First-principles data

Within PET-OMat-S (machine-learned potential), Cu1 H6 Sr1 Ti1 [F-43m, No. 216] is found to have a lowest optical phonon at the zone centre (negative if imaginary) of 134.1 cm⁻¹. Within EAM (force field), Co1 Fe2 Ni1 [P-6m2, No. 187] is found to have a lowest optical phonon at the zone centre (negative if imaginary) of 80.67 cm⁻¹. C14H9I [Pnma, No. 62] (external pressure of 1.5 GPa) was studied in r2SCAN+D3(BJ), where its lowest optical phonon at the zone centre (negative if imaginary) equals 21.43 cm⁻¹. O4 P1 Y1 [I4_1/amd, No. 141] was studied in DFT (PBEsol), where its lowest optical phonon at the zone centre (negative if imaginary) equals -707.0 cm⁻¹. Within BEEF-vdW, Ca1 N2 Zr1 [R-3m, No. 166] is found to have a lowest optical phonon at the zone centre (negative if imaginary) of 102.5 cm⁻¹. Within PET-MAD-S 1.6 (machine-learned potential), TaAg2 [P6422] is found to have a lowest optical phonon at the zone centre (negative if imaginary) of -75.24 cm⁻¹. Ir1 O4 Ru1 [Pmn2_1, No. 31] was studied in DFT-LDA, where its lowest optical phonon at the zone centre (negative if imaginary) equals 135.2 cm⁻¹. Ga2 Hf1 Ni1 [Cmcm, No. 63] was studied in DFT (PBEsol), where its lowest optical phonon at the zone centre (negative if imaginary) equals 92.23 cm⁻¹. C10H5ClF2P2OS [P-1, No. 2] was studied in rVV10, where its lowest optical phonon at the zone centre (negative if imaginary) equals 28.19 cm⁻¹. Within PET-OMat-S (machine-learned potential), RbTlCu2H4 [F-43m] is found to have a lowest optical phonon at the zone centre (negative if imaginary) of 63.18 cm⁻¹. Within MEAM (force field), TiNi4Al5 [P4/mmm] (remark: doubtful: it relaxed to a cell whose proportions differ from the given one's by over 8%) is found to have a lowest optical phonon at the zone centre (negative if imaginary) of 100.2 cm⁻¹. Within DFT (PBEsol), Ba2 Nb1 O6 Y1 [Fm-3m, No. 225] (uniaxial [111] strain of -0.5%) is found to have a lowest optical phonon at the zone centre (negative if imaginary) of -104.7 cm⁻¹, a mean electronic relative permittivity of 4.878, a long-wavelength refractive index (mean over directions) of 2.209 and a birefringence (extraordinary less ordinary index) of -0.001. Na2BaSiSe4 [I-42m] was studied in PET-OMat-S (machine-learned potential), where its lowest optical phonon at the zone centre (negative if imaginary) equals 57.84 cm⁻¹. Mn8 Zn1 [I4/mmm, No. 139] was studied in PET-OMat-S (machine-learned potential), where its lowest optical phonon at the zone centre (negative if imaginary) equals -34.27 cm⁻¹. Hg1 Mg1 S3 Zn1 [P3m1, No. 156] was studied in PET-OMAD-S+D3(BJ) (machine-learned potential), where its lowest optical phonon at the zone centre (negative if imaginary) equals 34.42 cm⁻¹. α-tetrathiafulvalene (C6H4S4) [P2_1/c, No. 14] (external pressure of 2 GPa) was studied in rVV10, where its lowest optical phonon at the zone centre (negative if imaginary) equals 52.13 cm⁻¹.